DFT results

Within SCAN, PtRhSi (space group F-43m, no. 216) is found to have a formation energy of -0.99 eV/atom.

HfVGa (space group P4/nmm, no. 129) was studied in TM, where its density of states within about 0.4 eV of the Fermi level equals 0.835 states/eV per atom.

Within optB86b-vdW, Sb4AlN5 (space group R3m, no. 160) (using the In4AlN5 cell parameters) is found to have a density of states within about 0.2 eV of the Fermi level of 0.342 states/eV per atom.

Within DFT-HSE06, Cs4BeSb2 (space group R-3m, no. 166) is found to have an elastic Debye temperature of 100.6 K.

Within DFT-PBEsol, Zn4SSeTe2 (space group Cm, no. 8) is found to have a volume of 24.2 Å³/atom.

Within DFT-PBEsol, Cu3Ni3Sn2 (space group Fmmm, no. 69) ((100) plane strained biaxially by +3%) is found to have a density of states within about 0.2 eV of the Fermi level of 0.572 states/eV per atom and a mean in-plane stress, positive in tension of 2.888 GPa.

K5AgO2S (space group P4/mmm, no. 123) (using the K5AuO2S cell parameters) was studied in DFT-r2SCAN, where its lowest optical phonon at the zone centre (negative if imaginary) equals 51.34 cm⁻¹.

Experimentally, unstrained PbO2 (β, P42/mnm) has an optical gap of 1.7 eV. PbO2 (space group I41/amd) (+1.5% biaxial strain in the (100) plane) was studied in DFT-HSE06, where its calculated band gap equals 0.46 eV.

Y4Au3Li (space group P4/mmm) (-2.4% biaxial strain in the (001) plane) was studied in DFT-r2SCAN (remark: without LO-TO splitting), where its highest zone-center phonon equals 330 cm-1.

Within HISS, Al3P2Sb (space group Cm, no. 8) is found to have a volume of 22.9 Å³/atom.

Ca2NiPtGa (space group Cm, no. 8) was studied in PET-OMat-S (machine-learned potential), where its volume equals 20.6 Å³/atom.

AuGaSe2 (space group C2) (on the lattice of AuInSe2) was studied in DFT-HSE06, where its calculated band gap equals 1.19 eV.

Within r2SCAN+D3(BJ), K2MgGeSe4 (space group I-42m) is found to have a mean electronic relative permittivity of 4.681, a long-wavelength refractive index (mean over directions) of 2.163 and a birefringence (extraordinary less ordinary index) of 0.163.

Within rSCAN, CoNiTe4 (space group P2_1/c, no. 14) is found to have a density of states within about 0.4 eV of the Fermi level of 0.625 states/eV per atom.

Within HSE12s, Zr4PtGa (space group I422) is found to have a volume of 20.3 Å³/atom.

CaVO2H (space group P4/mmm, no. 123) was studied in AM05 (remark: not the ground state; doubtful), where its volume equals 10.1 Å³/atom.

Within DFT-PBEsol, In3AlSbAs3 (space group Pm) is found to have a longitudinal speed of sound in a polycrystal of 4.147 km/s, a transverse speed of sound in a polycrystal of 2.261 km/s and an elastic Debye temperature of 246.6 K.

Within PET-OMat-S (machine-learned potential), Hf3ZrGe4Sb4 (space group I4mm, no. 107) is found to have a volume of 21.1 Å³/atom.

ZnGaAlSO3 (space group P1, no. 1) was studied in DFT-HSE06, where its volume equals 14.3 Å³/atom.

PbSn2ZnSe2S2 (space group Cm) was studied in DFT-HSE06, where its calculated band gap equals 1.41 eV.

Within DFT-PBEsol, Nb4InZnC2 (space group P-6m2, no. 187) is found to have a bulk modulus of 174 GPa.

Ba3Sr2SnS6 (space group C2, no. 5) was studied in GAM, where its formation energy equals -1.58 eV/atom.

Rb2Au2Se3S (space group Amm2, no. 38) was studied in WC, where its formation energy equals -0.57 eV/atom.

Within DFT-HSE06, Y3SeP2 (space group Immm, no. 71) is found to have a volume of 23.0 Å³/atom.